formula & case & theory & core-level Cu 2p3/2 binding energy (from the Fermi level, calibrated to one measured line) [eV] & core-level Cu 2p3/2 binding-energy shift (relative to the substrate's own line) [eV] & initial-state part of the Cu 2p3/2 shift (relative to the substrate's own line) [eV] & final-state (screening) part of the Cu 2p3/2 shift (relative to the substrate's own line) [eV] \\
\hline
Cu(100), with half a layer of Cl in fourfold hollows (c(2×2)) & surface Cu atom (bonded to 12 Cu; 3.4 Å below the surface's top heavy atom; one of 16 alike) & r2SCAN ΔSCF on r2SCAN+rVV10 geometries & 932.73 & -0.07 & -0.08 & 0.01 \\